First-principles data

amorphous indium gallium zinc oxide with an atomic ratio of In:Ga:Zn = 2:1:2, O atom (bonded to 2 In, 1 Ga and 1 Zn; 2.66 Å from the defect) at interstitial H (charge -1; as H on metal; nearest metals Ga at 1.7 Å, Ga at 1.8 Å, In at 2.7 Å, Zn at 3.0 Å and Ga at 3.3 Å) by HSE06 on r2SCAN geometries (remark: such values missed their lab check; a learned potential made the glass; usually not the lowest form at this charge) -> quadrupole coupling C_Q of ¹⁷O -2.59 MHz
amorphous InGaZnO4 of low density (4.75 g/cm³), O atom (bonded to 2 Ga and 1 Zn; 2.92 Å from the defect) at an O vacancy (charge +2; the missing O was bonded to 2 In and 1 Ga; nearest metals In at 2.1 Å, In at 2.3 Å, Ga at 2.7 Å, Ga at 3.3 Å and Ga at 3.9 Å) by HSE06 on r2SCAN geometries (remark: such values missed their lab check; a learned potential made the glass; the sign means little, as η is near 1) -> quadrupole coupling C_Q of ¹⁷O -5.03 MHz
amorphous Ga-Zn oxide (Ga:Zn = 2:1), O atom (bonded to 2 Ga and 1 Zn; 2.46 Å from the defect) at interstitial H (charge -1; as H on metal; nearest metals Ga at 1.7 Å, Ga at 1.8 Å, Ga at 3.2 Å, Ga at 3.3 Å and Ga at 3.6 Å) by r²SCAN (remark: such values missed their lab check; a learned potential made the glass; usually not the lowest form at this charge; includes a lasting rearrangement of the glass) -> quadrupole coupling C_Q of ¹⁷O 4.77 MHz, field-gradient asymmetry η 0.69
amorphous indium gallium zinc oxide with an atomic ratio of In:Ga:Zn = 1:2:1, O atom (bonded to 3 Ga; 3.28 Å from the defect) at interstitial H (charge -1; as H on metal; nearest metals Zn at 1.8 Å, In at 1.9 Å, Zn at 2.8 Å, Ga at 3.0 Å and Zn at 3.2 Å) by HSE06 on r2SCAN geometries (remark: such values missed their lab check; a learned potential made the glass; usually not the lowest form at this charge; includes a lasting rearrangement of the glass) -> quadrupole coupling C_Q of ¹⁷O 5.47 MHz
amorphous In-Ga-Zn oxide (In:Ga:Zn = 2:1:1), O atom (bonded to 2 In, 1 Ga and 1 Zn; 3.92 Å from the defect) at an O vacancy (charge +2; the missing O was bonded to 2 In and 1 Zn; nearest metals In at 2.5 Å, In at 2.5 Å, Zn at 2.6 Å, Ga at 2.7 Å and Ga at 3.4 Å) by LAK on r2SCAN geometries (remark: such values missed their lab check; a learned potential made the glass) -> quadrupole coupling C_Q of ¹⁷O -1.33 MHz
amorphous In-Ga oxide (In:Ga = 2:1), O atom (bonded to 2 In and 1 Ga; to 3 In and 1 Ga without the defect; 1.77 Å from the defect) at an O vacancy (charge +2; the missing O was bonded to 3 In and 1 Ga; nearest metals In at 2.1 Å, Ga at 2.1 Å, In at 2.4 Å, In at 2.7 Å and Ga at 3.1 Å) by r²SCAN (remark: such values missed their lab check; a learned potential made the glass) -> quadrupole coupling C_Q of ¹⁷O 4.94 MHz, field-gradient asymmetry η 0.45
amorphous ternary oxide containing indium and zinc in a mole ratio of 1 to 3, O atom (bonded to 1 In and 3 Zn; 3.80 Å from the defect) at an O vacancy (charge +2; the missing O was bonded to 3 In and 1 Zn; nearest metals In at 2.0 Å, In at 2.2 Å, In at 2.6 Å, Zn at 2.8 Å and Zn at 2.9 Å) by LAK on r2SCAN geometries (remark: such values missed their lab check; a learned potential made the glass; includes a lasting rearrangement of the glass) -> quadrupole coupling C_Q of ¹⁷O 2.23 MHz
amorphous ternary oxide containing indium and gallium in a mole ratio of 1 to 1, O atom (bonded to 1 In and 2 Ga at 1.81 to 2.32 Å), melt-quench model no. 2, without defects by LAK on r2SCAN geometries (remark: such values missed their lab check; a learned potential made the glass) -> quadrupole coupling C_Q of ¹⁷O -3.65 MHz
amorphous indium gallium zinc oxide with an atomic ratio of In:Ga:Zn = 1:4:1, O atom (bonded to 1 In and 2 Ga; 3.28 Å from the defect) at an O vacancy holding one H (charge +1; as H on metal; the missing O was bonded to 1 In and 2 Ga; nearest metals Ga at 1.9 Å, In at 2.5 Å, Ga at 2.9 Å, Ga at 2.9 Å and Ga at 3.3 Å) by HSE06 on r2SCAN geometries (remark: such values missed their lab check; a learned potential made the glass) -> quadrupole coupling C_Q of ¹⁷O 5.38 MHz
amorphous ternary oxide containing indium and zinc in a mole ratio of 1 to 2, O atom (bonded to 4 In; 3.31 Å from the defect) at interstitial H (charge -1; as H on metal; nearest metals Zn at 1.6 Å, In at 2.3 Å, In at 2.5 Å, Zn at 2.8 Å and In at 3.1 Å) by HSE06 on r2SCAN geometries (remark: such values missed their lab check; a learned potential made the glass; the structure isn't a minimum in HSE06; usually not the lowest form at this charge; includes a lasting rearrangement of the glass) -> quadrupole coupling C_Q of ¹⁷O 4.19 MHz
amorphous ternary oxide containing indium and zinc in a mole ratio of 1 to 1, O atom (bonded to 1 In and 2 Zn at 1.87 to 2.00 Å), melt-quench model no. 1, without defects by HSE06 on r2SCAN geometries (remark: such values missed their lab check; a learned potential made the glass) -> quadrupole coupling C_Q of ¹⁷O 4.51 MHz
amorphous ternary oxide containing indium and zinc in a mole ratio of 5 to 1, O atom (bonded to 4 In; 3.08 Å from the defect) at an O vacancy (charge +2; the missing O was bonded to 4 In and 1 Zn; nearest metals Zn at 2.2 Å, In at 2.5 Å, In at 2.6 Å, In at 2.7 Å and In at 2.8 Å) by LAK on r2SCAN geometries (remark: such values missed their lab check; a learned potential made the glass) -> quadrupole coupling C_Q of ¹⁷O -1.36 MHz
amorphous indium gallium zinc oxide with an atomic ratio of In:Ga:Zn = 5:1:6, O atom (bonded to 1 In, 1 Ga and 1 Zn; 3.51 Å from the defect) at an O vacancy holding one H (charge +1; as H on metal; the missing O was bonded to 1 In, 1 Ga and 1 Zn; nearest metals Ga at 1.8 Å, In at 2.0 Å, Zn at 2.8 Å, In at 3.4 Å and Zn at 3.7 Å) by LAK on r2SCAN geometries (remark: such values missed their lab check; a learned potential made the glass) -> quadrupole coupling C_Q of ¹⁷O 3.85 MHz
amorphous In-Ga-Zn oxide (In:Ga:Zn = 1:3:2), O atom (bonded to 2 Ga and 1 Zn at 1.81 to 2.02 Å), defect-free, quenched sample 4 by LAK on r2SCAN geometries (remark: such values missed their lab check; a learned potential made the glass) -> quadrupole coupling C_Q of ¹⁷O 5.05 MHz
amorphous indium gallium zinc oxide with an atomic ratio of In:Ga:Zn = 4:1:1, O atom (bonded to 3 In and 1 Zn; 3.50 Å from the defect) at an O vacancy holding one H (charge +1; as H on metal; the missing O was bonded to 4 In; nearest metals In at 2.0 Å, In at 2.1 Å, In at 2.2 Å, In at 2.8 Å and In at 3.7 Å) by HSE06 on r2SCAN geometries (remark: such values missed their lab check; a learned potential made the glass) -> quadrupole coupling C_Q of ¹⁷O 1.69 MHz
amorphous indium gallium zinc oxide with an atomic ratio of In:Ga:Zn = 1:3:6, O atom (bonded to 4 Zn; 3.06 Å from the defect) at an O vacancy (charge 0; the missing O was bonded to 1 Ga and 3 Zn; nearest metals Zn at 1.5 Å, Zn at 1.6 Å, Zn at 1.9 Å, Ga at 2.6 Å and Zn at 3.1 Å) by HSE06 on r2SCAN geometries (remark: such values missed their lab check; a learned potential made the glass; includes a lasting rearrangement of the glass) -> quadrupole coupling C_Q of ¹⁷O -2.49 MHz
amorphous-phase Ga2O3, O atom (bonded to 3 Ga; 3.72 Å from the defect) at an O vacancy holding one H (charge -1; as H on metal; the missing O was bonded to 3 Ga; nearest metals Ga at 1.7 Å, Ga at 1.9 Å, Ga at 2.2 Å, Ga at 2.7 Å and Ga at 3.2 Å) by LAK on r2SCAN geometries (remark: such values missed their lab check; a learned potential made the glass; metals trap two of the electrons, and in HSE06 such forms are almost never as stable as charge +1) -> quadrupole coupling C_Q of ¹⁷O 7.14 MHz
amorphous ternary oxide containing gallium and zinc in a mole ratio of 5 to 1, O atom (bonded to 2 Ga and 1 Zn; to 2 Ga and 2 Zn without the defect; 3.72 Å from the defect) at interstitial H (charge +1; as a hydroxyl; nearest metals Ga at 2.3 Å, Ga at 2.4 Å, Zn at 2.4 Å, Ga at 2.7 Å and Ga at 2.8 Å) by HSE06 on r2SCAN geometries (remark: such values missed their lab check; a learned potential made the glass) -> quadrupole coupling C_Q of ¹⁷O -5.73 MHz